DFT results

RPBE//rev-vdW-DF2 predicts that *CH4 → *CH3 + *H on Al3Ta(110) (Al-terminated) has an activation barrier from the adsorbed reactant of 1.83 eV and an energy of the transition state relative to the gas-phase reactant of 1.88 eV.

rev-vdW-DF2 gives the reaction CH3N(CH)CH3* → CH3N(CH)CH2* + H* on Cu(111) (remark: this method missed its lab check) an activation barrier from the adsorbed reactant of 1.02 eV.

optB88-vdW//rev-vdW-DF2 gives the decomposition of the BCl adsorbate to B and Cl adatoms on nickel (111) (remark: the same calculation in rev-vdW-DF2 missed its lab check) an activation barrier from the adsorbed reactant of 1.27 eV.

r²SCAN+rVV10//rev-vdW-DF2 predicts that the reaction CH2CHCHCH* → CHCHCHCH* + H* on N/Ti-terminated TiN(100) (remark: the same calculation in rev-vdW-DF2 missed its lab check) has an activation barrier from the adsorbed reactant of 1.42 eV.

rev-vdW-DF2 gives the reaction SiHOCH3* → CH3O* + SiH* on Si-terminated NbSi2(10-12) (remark: this method missed its lab check; the surface itself rearranges) an activation barrier from the adsorbed reactant of 0.23 eV.

RPBE//rev-vdW-DF2 gives Rh(CH2CHCH2)2(CH2CCH2)* decomposition to Rh(CH2CHCH2)2* + CH2CCH2* on an Si-terminated MnP-type RhSi(011) slab with axes labelled so that b < a < c an activation barrier from the adsorbed reactant of 0.73 eV.

rev-vdW-DF2 gives *SiClN(CH3)2 → *SiN(CH3)2 + *Cl on TaSi2(10-12) (Si-terminated) (remark: this method missed its lab check) an activation barrier from the adsorbed reactant of 0.69 eV.

rev-vdW-DF2 predicts that the bond scission of adsorbed CH2C(CH2)N that gives CH2CN* and CH2* on the Si-terminated (111) surface of NiSi2 (remark: this method missed its lab check) has an activation barrier from the adsorbed reactant of 1.84 eV.